Simulation summary

θ-tantalum nitride (11-20) (space group P-6m2) (5.9 Å film) was studied in SevenNet-l3i5 (machine-learned potential), where its γ_surf equals 2.7 J m-2.
Within PBE, tetragonal RhPb2 (101) (space group I4/mcm) (4.5 Å film) is found to have a γ_surf of 0.6 J m-2.
hexagonal tungsten mononitride (11-20) (space group P-6m2) (7.2 Å film) was studied in SevenNet-0 (machine-learned potential), where its γ_surf equals 1.1 J m-2.
α-cristobalite germanium dioxide (100) (space group P4_12_12) (7.4 Å film) was studied in PBEsol, where its γ_surf equals 0.4 J m-2.
Within RPBE, CuPt-ordered In2SbAs (11-20) (4.5 Å film) (remark: doubtful: it includes the strain energy of another functional's geometry) is found to have a γ_surf of 0.2 J m-2.
Within PBEsol+D3, the (0001) surface of corundum-type In2O3 (space group R-3c) (7.2 Å film) is found to have a γ_surf of 1.4 J m-2.
B20 nickel monosilicide (001) (11.2 Å film) was studied in r²SCAN+rVV10 (remark: doubtful: it includes the strain energy of another functional's geometry), where its γ_surf equals 1.2 J m-2.
Within WC, trigonal Ni2In3 (0001) (space group P-3m1) (10.6 Å film) (remark: doubtful: it includes the strain energy of another functional's geometry) is found to have a γ_surf of 1.2 J m-2.
trigonal Al2Cu (10-10) (space group P-3m1) (9.8 Å film) was studied in PET-OMat-S (machine-learned potential), where its γ_surf equals 1.0 J m-2.
Within PET-OMat-S (machine-learned potential), tetragonal KLi2PS4 (100) (space group I-42m) (6.5 Å film) is found to have a γ_surf of 0.2 J m-2.
tetragonal CaNi2Ge2 (100) (space group I4/mmm) (4.0 Å film) was studied in PBE (remark: doubtful: it includes the strain energy of another functional's geometry), where its γ_surf equals 1.2 J m-2.
tetragonal Sr2TiSnO6 (100) (space group I4/m) (11.3 Å film) was studied in PBE, where its γ_surf equals 0.9 J m-2.
trigonal Zr2TiN3 (10-10) (space group P-3m1) (8.2 Å film) was studied in PBE (remark: doubtful: it includes the strain energy of another functional's geometry), where its γ_surf equals 2.6 J m-2.
Within rigid-ion Morse (force field), rhombohedral Mg3ZnO4 (11-20) (space group R-3m) (7.5 Å film) is found to have a γ_surf of 2.0 J m-2.
monoclinic HfTiGe2 (010) (space group P2_1/m) (11.4 Å film) was studied in PET-OMAD-S (machine-learned potential), where its γ_surf equals 1.7 J m-2.
Within r2SCAN, B1 magnesium sulfide (001) (7.8 Å film) is found to have a γ_surf of 0.5 J m-2.
FeB-type lanthanum monosilicide (001) (5.9 Å film) was studied in PBE+D3(BJ) (remark: doubtful: it includes the strain energy of another functional's geometry), where its γ_surf equals 1.3 J m-2.
Within PBEsol, the (11-20) surface of TaNbC2 (space group P-6m2) (5.5 Å film) is found to have a γ_surf of 2.3 J m-2.
Within PBE, orthorhombic Ga4AlAs5 (100) (space group Imm2) (6.0 Å film) (remark: doubtful: it includes the strain energy of another functional's geometry) is found to have a γ_surf of 0.6 J m-2.
trigonal SnSiC2 (11-20) (space group P3m1) (8.4 Å film) was studied in PBEsol (remark: doubtful: it includes the strain energy of another functional's geometry), where its γ_surf equals 1.8 J m-2.
Within PET-MAD-S 1.6 (machine-learned potential), the (100) surface of V2Al5 (space group P4/mbm) (9.0 Å film) is found to have a γ_surf of 2.2 J m-2.
rhombohedral HfTiC2 (11-20) (space group R-3m) (9.6 Å film) was studied in PBE, where its γ_surf equals 3.5 J m-2.
Within PET-OMat-S (machine-learned potential), the (11-20) surface of CuPt-ordered Ga2PAs (space group R3m) (5.9 Å film) is found to have a γ_surf of 0.7 J m-2.
rhombohedral Ga2AsBi (11-20) (space group R3m) (4.2 Å film) was studied in MACE-MPA-0 (machine-learned potential), where its γ_surf equals 0.3 J m-2.
orthorhombic zirconium diarsenide (001) (space group Pnma) (4.6 Å film) was studied in PET-OMat-S (machine-learned potential), where its γ_surf equals 0.9 J m-2.
Within PBEsol, the (010) surface of Ta5NbC3N3 (space group Amm2) (4.5 Å film) is found to have a γ_surf of 3.7 J m-2.
The (010) surface of In4AlGaAs6 (space group Cm) (12.6 Å film) was studied in r2SCAN, where its γ_surf equals 0.6 J m-2.
Within MACE-MPA-0+D3(BJ) (machine-learned potential), the (110) surface of LaSO (space group Cmce) (10.7 Å film) is found to have a γ_surf of 1.2 J m-2.
Within r2SCAN, the (010) surface of Ca2Cu (space group Pnma) (4.1 Å film) (remark: doubtful: it includes the strain energy of another functional's geometry) is found to have a γ_surf of 0.7 J m-2.
rutile rhodium dioxide (001) (4.7 Å film) was studied in PBEsol (remark: doubtful: it includes the strain energy of another functional's geometry), where its γ_surf equals 2.4 J m-2.
The (100) surface of lautite (CuAsS) (space group Pnma) (5.6 Å film) was studied in r²SCAN+SOC (remark: doubtful: it includes the strain energy of another functional's geometry), where its γ_surf equals 0.5 J m-2.
Within MACE-MPA-0 (machine-learned potential), the (110) surface of MnCuCdAl (space group P4mm) (6.0 Å film) is found to have a γ_surf of 1.2 J m-2.